DFT results

r²SCAN+rVV10 run on Ba₃Sb₄Zn₂ (C2/m, no. 12) finished: absorption of a small sphere in water (400 to 700 nm) = 8.2 μm²/μm³, absorption of a small sphere in water (700 to 1350 nm) = 1.5 μm²/μm³
r²SCAN+rVV10 run on BiGaSr (Pnma, no. 62) finished: absorption of a small sphere in water (400 to 700 nm) = 13 μm²/μm³, absorption of a small sphere in water (700 to 1350 nm) = 5.0 μm²/μm³
r²SCAN run on Rh₄ScSn₃Sr₂ (P-4m2, no. 115) finished: absorption of a small sphere in water (400 to 700 nm) = 19 μm²/μm³, absorption of a small sphere in water (700 to 1350 nm) = 6.3 μm²/μm³
r²SCAN run on MgPd₅Sc₆ (Immm, no. 71) finished: absorption of a small sphere in water (400 to 700 nm) = 28 μm²/μm³, absorption of a small sphere in water (700 to 1350 nm) = 7.6 μm²/μm³
r²SCAN run on ordered TiSb₀.₅As₀.₂₅P₀.₂₅ (P-3m1, no. 164) finished: absorption of a small sphere in water (400 to 700 nm) = 12 μm²/μm³, absorption of a small sphere in water (700 to 1350 nm) = 5.6 μm²/μm³
r²SCAN run on GaIn₄Sr (Cmcm, no. 63) finished: absorption of a small sphere in water (400 to 700 nm) = 9.5 μm²/μm³, absorption of a small sphere in water (700 to 1350 nm) = 2.6 μm²/μm³
r²SCAN run on Ag₂Ca₂Sn₃ (Cmcm, no. 63) finished: absorption of a small sphere in water (400 to 700 nm) = 12 μm²/μm³, absorption of a small sphere in water (700 to 1350 nm) = 8.1 μm²/μm³
r²SCAN run on Al₂Au₃Mg₂ (C2/m, no. 12) finished: absorption of a small sphere in water (400 to 700 nm) = 14 μm²/μm³, absorption of a small sphere in water (700 to 1350 nm) = 3.5 μm²/μm³
r²SCAN run on scandium nickel borocarbide (ScNi₂B₂C) (I4/mmm, no. 139) finished: absorption of a small sphere in water (400 to 700 nm) = 17 μm²/μm³, absorption of a small sphere in water (700 to 1350 nm) = 5.5 μm²/μm³
r²SCAN run on AgGaZn (I4mm, no. 107) finished: absorption of a small sphere in water (400 to 700 nm) = 9.1 μm²/μm³, absorption of a small sphere in water (700 to 1350 nm) = 2.5 μm²/μm³
r²SCAN run on Rh₆Sb₄Sr (P-6m2, no. 187) finished: absorption of a small sphere in water (400 to 700 nm) = 16 μm²/μm³, absorption of a small sphere in water (700 to 1350 nm) = 5.0 μm²/μm³
r²SCAN run on AlGa₄La₂Ni₃ (P-4m2, no. 115) finished: absorption of a small sphere in water (400 to 700 nm) = 19 μm²/μm³, absorption of a small sphere in water (700 to 1350 nm) = 5.8 μm²/μm³
r²SCAN run on Cr2Co3Ni3 (Pmmm) finished: absorption of a small sphere in water (400 to 700 nm) = 8.8 μm²/μm³, absorption of a small sphere in water (700 to 1350 nm) = 3.0 μm²/μm³
r²SCAN run on Al₂IrLa₈ (C2/m, no. 12) finished: absorption of a small sphere in water (400 to 700 nm) = 15 μm²/μm³, absorption of a small sphere in water (700 to 1350 nm) = 4.1 μm²/μm³
r²SCAN run on AuCuPt₂Sc₄ (R-3m, no. 166) finished: absorption of a small sphere in water (400 to 700 nm) = 29 μm²/μm³, absorption of a small sphere in water (700 to 1350 nm) = 6.5 μm²/μm³
r²SCAN run on MgHf2Pd9 (P4/mmm) finished: absorption of a small sphere in water (400 to 700 nm) = 8.9 μm²/μm³, absorption of a small sphere in water (700 to 1350 nm) = 3.7 μm²/μm³
r²SCAN run on Al₂GaHf₃NiRu₂ (Amm2, no. 38) finished: absorption of a small sphere in water (400 to 700 nm) = 12 μm²/μm³, absorption of a small sphere in water (700 to 1350 nm) = 4.1 μm²/μm³
r²SCAN run on AuGa₂Li₃ (I4₁/amd, no. 141) finished: absorption of a small sphere in water (400 to 700 nm) = 36 μm²/μm³, absorption of a small sphere in water (700 to 1350 nm) = 2.9 μm²/μm³
r²SCAN run on NbRuB (P-62m) finished: absorption of a small sphere in water (400 to 700 nm) = 7.3 μm²/μm³, absorption of a small sphere in water (700 to 1350 nm) = 3.4 μm²/μm³
r²SCAN run on CeNiGa (P-62m) finished: absorption of a small sphere in water (400 to 700 nm) = 12 μm²/μm³, absorption of a small sphere in water (700 to 1350 nm) = 4.0 μm²/μm³
r²SCAN run on Au₄Si (Im-3m, no. 229) finished: absorption of a small sphere in water (400 to 700 nm) = 19 μm²/μm³, absorption of a small sphere in water (700 to 1350 nm) = 3.4 μm²/μm³
r²SCAN run on AgCuGa₂ (R3m, no. 160) finished: absorption of a small sphere in water (400 to 700 nm) = 9.6 μm²/μm³, absorption of a small sphere in water (700 to 1350 nm) = 2.3 μm²/μm³
r²SCAN run on Ba₃Ir₄Zn₄ (I-43m, no. 217) finished: absorption of a small sphere in water (400 to 700 nm) = 22 μm²/μm³, absorption of a small sphere in water (700 to 1350 nm) = 3.2 μm²/μm³
r²SCAN run on Ir₃RhSi₄Y₂ (P-4m2, no. 115) finished: absorption of a small sphere in water (400 to 700 nm) = 19 μm²/μm³, absorption of a small sphere in water (700 to 1350 nm) = 5.1 μm²/μm³
r²SCAN run on Ag2Pt2O7 (Fd-3m) finished: absorption of a small sphere in water (400 to 700 nm) = 18 μm²/μm³, absorption of a small sphere in water (700 to 1350 nm) = 12 μm²/μm³
r²SCAN+U run on YAg3Ni4O12 (Im-3) finished: absorption of a small sphere in water (400 to 700 nm) = 15 μm²/μm³, absorption of a small sphere in water (700 to 1350 nm) = 11 μm²/μm³
r²SCAN run on CCo₂PSc (Cmcm, no. 63) finished: absorption of a small sphere in water (400 to 700 nm) = 14 μm²/μm³, absorption of a small sphere in water (700 to 1350 nm) = 4.9 μm²/μm³
r²SCAN run on As₂PdSb (C2/m, no. 12) finished: absorption of a small sphere in water (400 to 700 nm) = 12 μm²/μm³, absorption of a small sphere in water (700 to 1350 nm) = 5.1 μm²/μm³
r²SCAN run on GeNbZr (I4/mmm, no. 139) finished: absorption of a small sphere in water (400 to 700 nm) = 14 μm²/μm³, absorption of a small sphere in water (700 to 1350 nm) = 4.8 μm²/μm³
r²SCAN run on InRh₂Ta (P4/mmm, no. 123) finished: absorption of a small sphere in water (400 to 700 nm) = 14 μm²/μm³, absorption of a small sphere in water (700 to 1350 nm) = 4.6 μm²/μm³
r²SCAN run on SmRu2B2 (Fddd) finished: absorption of a small sphere in water (400 to 700 nm) = 13 μm²/μm³, absorption of a small sphere in water (700 to 1350 nm) = 4.7 μm²/μm³
r²SCAN run on Cr₄MnNb₅ (P4/mmm, no. 123) finished: absorption of a small sphere in water (400 to 700 nm) = 7.8 μm²/μm³, absorption of a small sphere in water (700 to 1350 nm) = 5.0 μm²/μm³